Calculated properties

With PBE0@PBE, we obtain for a nanosheet of WMoS3Se (-1.6% uniaxial strain in its plane, at right angles to a shortest lattice vector) a calculated minimum direct energy gap of 2.945 eV.
With DFT-PBEsol, we obtain for Li2FeCuO4 in I-4m2 (-1.5% uniaxial strain along [001], other dimensions held) an average nearest-neighbor distance of 1.934 Å, a smallest first-neighbour distance of iron of 1.836 Å and a longest Fe–neighbour distance in the first coordination sphere of 2.016 Å.
With DFT-r2SCAN, we obtain for Pt2Si3C3Sn2 in P3m1 (+2.4% biaxial strain in the (11-20) plane) a calculated energy gap of 0.0 eV.
With DFT-PBE, we obtain for Al3AsSb2 in P3m1 (+1.5% biaxial strain in the (11-20) plane) (remark: without LO-TO splitting) an ω_max(Γ) of 334 cm^-1.
Calculations on Si6CGe5 in P3m1 (+3% biaxial strain in the (0001) plane, other dimensions held) with PET-MAD-S 1.6 (machine-learned potential) yield a strain energy Es of 21.08 meV/atom and an average in-plane stress (tensile positive) of 5.432 GPa.
Calculations on a nanosheet of ZrSnSe4 (-1% biaxial strain in its plane) with PET-OMat-S (machine-learned potential) yield a strain energy Es of 1.840 meV/atom and an average in-plane stress (tensile positive) of -0.702 N/m.
Calculations on CsVO2 in Cmce with PBE+U yield a mean atomic volume of 22 Å^3/atom.
Calculations on Na3Co3GeO8 in P2/m with PBEsol+U yield a me* of 1.04 m_e.